Computed values

RuSi [Pm-3m], slip by 1/2[1-11] on (110) by DFT (r2SCAN) (remark: not checked against measurements) => ideal shear strength (atoms relaxed only normal to the slip plane) 20.58 GPa, generalised stacking fault energy at complete slip, with relaxation restricted to the normal direction 1467 mJ/m²
gas-phase oxygen atom transfer (OAT) reaction of MoOCl4 with CO forming MoCl4 and CO2 by ωB97M-V//ωB97X-D3(BJ) (remark: this method missed its lab check on activation energies; a far lower saddle may exist) => activation enthalpy at 298 K relative to the separated reactants on the triplet surface 226.5 kJ/mol
dissociation of MoO((CH3)3CN)* into Mo((CH3)3CN)* and O* on the Mo(110) surface by RPBE//rev-vdW-DF2 (remark: a ligand is bound by another atom than usual; the saddle has no imaginary mode on a rigid slab; the barrier may be too low, as DFT didn't follow the whole path; an earlier saddle may be higher) => forward activation barrier from the adsorbed reactant 0.35 eV
amorphous HfO2 with 6.7 OH per nm², PCl3 adsorbed, 1.19 nm² cell by transition-state theory on optB88-vdW//r2SCAN+rVV10 (remark: not checked against measurements; one patch of a glass that a learned potential made) => molecular desorption activation energy from the local Arrhenius slope at 250 °C 0.76 eV, log10 of the rate constant for non-dissociative desorption in s⁻¹ at 150 °C 7.2, log10 of the rate constant for non-dissociative desorption in s⁻¹ at 250 °C 9.0, log10 of the rate constant for non-dissociative desorption in s⁻¹ at 350 °C 10.1, log10 of the rate constant for non-dissociative desorption in s⁻¹ at 450 °C 10.9
cubic titanium mononitride (TiN) [#225], substrate-free layer, 0.21 nm thick, parallel to the (100) plane, number of atomic layers N = 1 by DFT (r2SCAN) (remark: not checked against measurements; magnetic here, unlike the bulk, perhaps spuriously) => per-atom excess energy E_exc vs. bulk (0 K) 1.044 eV/atom, (E − E_bulk)/A at 0 K (A the nominal surface area) 1.86 J m⁻²
amorphous InGaZnO4 (cooled at 270 K/ps), Ga atom (bonded to 4 O; 3.88 Å from the defect) at an O vacancy holding one H (charge +1; as H on metal; the missing O was bonded to 1 Ga and 3 Zn; nearest metals Ga at 1.8 Å, Zn at 2.1 Å, Zn at 2.3 Å, Zn at 2.8 Å and Zn at 2.9 Å) by DFT (r2SCAN) (remark: such values missed their lab check; a learned potential made the glass; the sign means little, as η is near 1) => ⁷¹Ga quadrupolar coupling constant C_Q 10.3 MHz, asymmetry ηQ of the quadrupole coupling tensor 0.96
tricarbonyl(2,3-dimethylbutadiene)ruthenium adsorbed on Si(100)-(2×1), with one OH and one H on each dimer, and every OH on the same side of the row, coverage 0.85 per nm², intact by r2SCAN+rVV10 (remark: not checked against measurements) => adsorption energy (negative if bound) -0.70 eV
rhodium metal (Rh), Ir at a substitutional site (Ir_Rh) by RPBE (remark: the same calculation in PBEsol missed its lab check) => relaxation volume ΔV_rel 0.3 Å³, slope of the defect formation energy versus biaxial strain in the (111) plane (tensile positive) -6 meV/%, strain derivative of the defect formation energy under uniaxial tension along [100] -2 meV/%
gas-phase dissociative ionization e⁻ + IrCp(CO)(PMe3) → Ir(CO)(PMe3) + Cp⁺ + 2 e⁻ by r2SCAN-D4//ωB97X-D3(BJ) (remark: not checked against measurements) => thermochemical reaction threshold ΔE(0 K) 12.11 eV
non-crystalline Al2O3 with 7.2 surface OH groups per square nanometer, tetrakis(dimethylamido)molybdenum adsorbed on a full inhibitor layer of bis(dimethylamino)dimethylsilane (bound by SiMe2(NMe2)2 + H* → SiC4H12N* + C2H7N; 1.8 per nm²), supercell area of 1.11 nm² by rev-vdW-DF2//r2SCAN+rVV10 (remark: not checked against measurements; one patch of a glass that a learned potential made; the slab has a lower form) => adsorption energy for molecular (undissociated) adsorption, negative if favourable -0.56 eV
polar orthorhombic HfO2 (space group Pca2_1) with 6.25% of the cations replaced by Sc and 6.25% by Nb, fully relaxed Hf28Sc2Nb2O64 supercell, one special quasi-random structure by DFT (LDA) => tr(ε^S)/3 (static, relative) 22.0, static dielectric tensor component ε11 at fixed strain, with 1 along the long axis a 19.8, static dielectric tensor component ε22 at constant strain 24.4, ε33^S (static, polar axis c) 21.8
Si-Si bond cleavage in Si(SiH3)(OH)F-SiH3 (a cluster model of silicon) by F⁻ in aqueous solution, 3 additional explicit water molecules, 1 M etchant, associative mechanism by r2SCAN-D4/SMD//B3LYP-D4 (remark: this method missed its lab check; in ωB97M-V/SMD it lies below a neighboring minimum, so is no barrier from that side) => Gibbs free energy change at 25 °C from the separated reactants to transition state 1 (Si-F bond-forming step) 8.4 kJ/mol
the reaction SiH(CH3)3* → SiH(CH3)2* + CH3* on Ir(111) by RPBE//rev-vdW-DF2 (remark: it probably has a faster way to split; the reactant is unbound in this method, so this means little) => forward activation barrier from the adsorbed reactant 1.37 eV
non-crystalline SiO2 with 4.1 surface OH groups per square nanometer, reaction Ru(chd)(CO)3 → Ru(chd)(CO)2* + CO (Ru(chd)(CO)3 = tricarbonyl(1,3-cyclohexadiene)ruthenium), A = 1.45 nm², P = 10 Pa by transition-state theory on HSE06-D3(BJ)//r2SCAN+rVV10 (remark: r2SCAN+rVV10 missed its lab check on sticking probabilities; a lower path may exist; one patch of a glass that a learned potential made; the slab has a lower form; with estimated vibrations) => Arrhenius activation energy for reaction from the adsorbed state (250 °C) 1.81 eV, log10 of the rate constant from the adsorbed state in s⁻¹ at 250 °C -2.6, log10 of the reverse rate constant in s⁻¹ at 250 °C 11.0, log10 of the reaction probability per surface collision at 250 °C -12.6
near-interface C dangling bond with three Si back-bonds at SiO2 on both polar faces of 4H-SiC, in model 3, 4H-SiC(000-1) C-face/SiO2, interface no. 2, 0.9 Å on the semiconductor side by hybrid DFT (HSE06) (remark: one site in one model; this method failed its lab check) => thermodynamic transition level ε(0/-1) relative to the 4H-SiC valence band maximum 1.72 eV
free-standing 2H-WS2 monolayer with an adsorbed F atom by hybrid DFT (HSE06) (remark: not checked against measurements) => binding energy of the free neutral atom to the sheet (positive if bound) 0.96 eV